First-principles data

Compound & Symmetry & Method & Result \\
\hline
tetragonal Zr$_3$GeO$_8$ & I-42m, no. 121 & G0W0 from r2SCAN (with r2SCAN's spin-orbit coupling added) & calculated least direct gap by G0W0 with spin-orbit coupling 6.35 eV; calculated excess of the least direct gap over the band gap by G0W0 with spin-orbit coupling 0.20 eV \\
orthorhombic CuNiS$_2$ & Cmc2$_1$, no. 36 & r2SCAN+rVV10 & density 4.80 g/cm³; energy above competing phases 33 meV/atom; cohesive energy 4.17 eV/atom; states at Fermi level 0.16 per eV per atom \\
Zn2PtO4 & Imma & HSE06 & calculated least direct gap 2.76 eV; calculated band gap with spin-orbit coupling 2.45 eV \\
rhombohedral Rb$_2$Hg(TeO$_3$)$_2$ & R-3m, no. 166 & HSE06 & formation energy -1.10 eV per atom \\